Computed values

crystal, functional, remark, mean Fermi velocity [10⁵ m/s]
simple cubic arsenic, LDA, doubtful, 16.12